Simulation summary

bare (100) face of TiN, reaction [C7H8N]* + MoCl5 → Cl* + [C7H8N]MoCl4* at a full inhibitor layer of p-toluidine (bound by toluidine → C7H8N* + ½ H2; 5.6 per nm²), less one molecule per cell,, slab cell with a surface area of 1.78 nm²
functional: optB88-vdW//r2SCAN+rVV10
remark: not checked against measurements; the top may be a constrained point on the way into the layer; the top of the way in, as none of the reaction's own was located
energy of the transition state with respect to the separated reactants: 0.81 eV

bare Cu(111), tricarbonyl(trimethylenemethane)ruthenium adsorbed on a full inhibitor layer of (dimethylamino)dimethyl(octyl)silane (bound by SiMe2(nOct)(NMe2) → SiC12H28N* + ½ H2; 1.3 per nm²), less one molecule per cell,, 1.48 nm² cell
functional: r2SCAN+rVV10
remark: not checked against measurements
energy change on adsorption of the intact molecule (negative if bound): -1.25 eV

clean Ru(0001), reaction Ru(acac)3 → C15H20O6Ru* + H* (by C-H scission; Ru(acac)3 = tris(acetylacetonato)ruthenium) at a full inhibitor layer of aniline (bound by aniline → C6H6N* + ½ H2; 1.9 per nm²), slab cell with a surface area of 1.57 nm²
functional: rev-vdW-DF2//r2SCAN+rVV10
remark: not checked against measurements; the top may be a constrained point on the way into the layer
energy of the transition state with respect to the separated reactants: -0.48 eV
change in transition-state energy on inhibition, inhibited minus uninhibited, most favourable site on each surface: 2.42 eV

amorphous HfO2 film surface with an areal OH density of 6.7/nm², reaction O-[C4H12NSi]* + HfI4 → O-HfI3* + [C4H12NSi]I at a full inhibitor layer of bis(dimethylamino)dimethylsilane (bound by SiMe2(NMe2)2 + H* → SiC4H12N* + C2H7N; 1.7 per nm²), less one molecule per cell,, A = 1.19 nm², P = 10 Pa
functional: transition-state theory on ωB97M-V//r2SCAN+rVV10
remark: not checked against measurements; one patch of a glass that a learned potential made; with estimated vibrations
log10 of the net rate per site in s⁻¹ at 250 °C, for this reaction in the absence of competing ones: -1.3
log10 of the net rate per site in s⁻¹ at 350 °C, for this reaction in the absence of competing ones: -1.0

amorphous SiO2 film surface with an areal OH density of 4.1/nm², reaction O-H* + RuCpEt(CO)2 → O-Ru(C5H5)(CO)2* + C2H6 (RuCpEt(CO)2 = dicarbonyl(cyclopentadienyl)(ethyl)ruthenium) at a full inhibitor layer of acetic acid (bound by AcOH + OH* → C2H3O2* + H2O; 3.4 per nm²), A = 1.45 nm², P = 10 Pa
functional: transition-state theory on r2SCAN+rVV10
remark: not checked against measurements; a higher saddle may lie on the way; a spectator ligand has slipped on or left its metal; an unconfirmed saddle; one patch of a glass that a learned potential made; the separated products may be too high; the slab has a lower form; with estimated vibrations
log10 of the net rate per site in s⁻¹ at 150 °C, for this reaction in the absence of competing ones: -31.1
log10 of the net rate per site in s⁻¹ at 250 °C, for this reaction in the absence of competing ones: -25.4
log10 of the net rate per site in s⁻¹ at 350 °C, for this reaction in the absence of competing ones: -21.5

bare W(110), tetrakis(dimethylamido)hafnium adsorbed on a full inhibitor layer of butanethiol (bound by BuSH → C4H9S* + ½ H2; 6.1 per nm²), less one molecule per cell,, 1.48 nm² cell, gas at 10 Pa
functional: transition-state theory on optB88-vdW//r2SCAN+rVV10
remark: not checked against measurements; the reference layer relaxed to a lower form; with estimated vibrations
lg θ_eq for molecular adsorption at 250 °C, with no reactions considered: -7.7